DFT results

Q: What does BEEF-vdW give for the Co-Mn compound Co5Mn2 (No. 12) (keeping the Co5Pd2 lattice)?
A: The net moment is 2.07 μB/atom.